r2SCAN+rVV10 predicts that titanium dioxide (101) (I4₁/amd)/trigonal strontium metaantimonate (101̄1) has a work of separation per unit area of 1.89 J/m², a minimum atom–atom distance between film and substrate of 1.94 Å and an interfacial dipole energy of 0.52 eV. r2SCAN+rVV10 gives F-43m GaN(110) on Amm2 BaTiO3(010) a work of separation per unit area of 1.27 J/m², a minimum atom–atom distance between film and substrate of 1.91 Å and an interfacial dipole energy of 1.39 eV. r2SCAN+rVV10 predicts that a cadmium (0001)/B-terminated CuAl2-structured ditantalum boride (001) stack has an interface separation energy of 2.00 J/m², a work of adhesion Wad (at most 2γ_metal) of 0.92 J/m², a wetting angle θ of 0 degrees and an interfacial separation of 1.95 Å. r2SCAN+rVV10 predicts that trigonal beryllium fluoride (101̄0)/indium monoselenide (0001) (P6₃/mmc) has a work of separation per unit area of 0.20 J/m², a minimum atom–atom distance between film and substrate of 2.92 Å and an interfacial dipole energy of 0.61 eV. r2SCAN+rVV10 predicts that cubic NdCd (100)/tetragonal Ba₄As₂O (001) (remark: this method failed a lab check: work of separation) has a work of separation per unit area of 0.91 J/m². r2SCAN+rVV10 predicts that an antimony (0001)/rock salt-structured titanium nitride (001) stack has an interface separation energy of 0.79 J/m², a work of adhesion Wad (at most 2γ_metal) of 0.60 J/m², a wetting angle θ of 0 degrees and an interfacial separation of 2.90 Å. r2SCAN+rVV10 predicts that cubic gallium phosphide (110)/orthorhombic thorium diselenide (100) has a work of separation per unit area of 0.40 J/m², a minimum atom–atom distance between film and substrate of 2.33 Å and an interfacial dipole energy of -0.81 eV. r2SCAN+rVV10 predicts that hexagonal CaIn₂P₂ (101̄2)/orthorhombic molybdenum trioxide (100) has a work of separation per unit area of 1.05 J/m², a minimum atom–atom distance between film and substrate of 1.62 Å and an interfacial dipole energy of -1.52 eV. r2SCAN+rVV10 predicts that cubic yttrium sesquicarbide (100)/cubic potassium nickel trifluoride (100) (remark: this method failed a lab check: work of separation) has a work of separation per unit area of 2.04 J/m². r2SCAN+rVV10 gives tetragonal Cu₂CdSnTe₄ (101)/orthorhombic calcium sulfate (100) a work of separation per unit area of 0.18 J/m², a minimum atom–atom distance between film and substrate of 2.83 Å and an interfacial dipole energy of 0.23 eV. r2SCAN+rVV10 gives an iridium (111)/bismite-structured bismuth oxide (1̄01) stack (remark: this method failed a lab check: a work of adhesion's change between two substrates) an interface separation energy of 1.15 J/m², a work of adhesion Wad (at most 2γ_metal) of 1.15 J/m² and a wetting angle θ of 127 degrees. r2SCAN+rVV10 gives P63/mmc Hf(0001) on Fd-3m HfW2(111) a work of separation per unit area of 6.43 J/m², a minimum atom–atom distance between film and substrate of 2.90 Å and a junction contact potential of -0.39 eV. r2SCAN+rVV10 gives orthorhombic nickel diantimonide (110)/orthorhombic Ag₂BaSnSe₄ (100) (remark: this method failed a lab check: work of separation) a work of separation per unit area of 0.74 J/m². r2SCAN+rVV10 gives monoclinic zinc metavanadate (101̄)/hexagonal indium nitride (101̄0) a work of separation per unit area of 1.12 J/m², a minimum atom–atom distance between film and substrate of 1.97 Å and an interfacial dipole energy of 1.03 eV. r2SCAN+rVV10 gives P63/mmc Na3As(0001) on P-3m1 CaCd2As2(0001) a work of separation per unit area of 0.83 J/m², a minimum atom–atom distance between film and substrate of 2.79 Å and an interfacial dipole energy of -2.02 eV. r2SCAN+rVV10 predicts that cubic HfMo₂ (110)/cubic zinc sulfide (110) (remark: this method failed a lab check: work of separation) has a work of separation per unit area of 2.67 J/m². r2SCAN+rVV10 gives cubic silver (110)/monoclinic LiTa₃O₈ (110) (remark: this method failed a lab check: work of separation) a work of separation per unit area of 0.58 J/m². r2SCAN+rVV10 predicts that tetragonal zinc germanium phosphide (110)/orthorhombic Sr₂GeSe₄ (100) has a work of separation per unit area of 0.64 J/m², a minimum atom–atom distance between film and substrate of 2.46 Å and an interfacial dipole energy of 1.62 eV. r2SCAN+rVV10 gives tetragonal InGaSb₂ (100) [zincblende (110)]/tetragonal tin dioxide (110) a work of separation per unit area of 0.95 J/m², a minimum atom–atom distance between film and substrate of 1.93 Å and an interfacial dipole energy of -1.44 eV. r2SCAN+rVV10 gives P63/mmc Nb2GaC(10-10) on P42/mnm SnO2(110) (remark: this method failed a lab check: work of separation) a work of separation per unit area of 1.99 J/m². r2SCAN+rVV10 gives tetragonal tin dioxide (100)/rhombohedral gallium oxide (101̄1) a work of separation per unit area of 1.64 J/m², a minimum atom–atom distance between film and substrate of 1.88 Å and an interfacial dipole energy of 0.30 eV. r2SCAN+rVV10 gives monoclinic lutetium niobate (110)/cubic iron monosilicide (100) a work of separation per unit area of 1.43 J/m², a minimum atom–atom distance between film and substrate of 1.93 Å and an interfacial dipole energy of -1.25 eV. r2SCAN+rVV10 gives monoclinic hafnium trisulfide (001)/tetragonal CdZnTe₂ (112) [zincblende (110)] a work of separation per unit area of 0.22 J/m², a minimum atom–atom distance between film and substrate of 3.68 Å and an interfacial dipole energy of -0.08 eV. r2SCAN+rVV10 gives a gold (111)/Fe2P-structured palladium silicide (101̄1) stack an interface separation energy of 2.16 J/m², a work of adhesion Wad (at most 2γ_metal) of 2.16 J/m², a wetting angle θ of 40 degrees and an interfacial separation of 1.85 Å.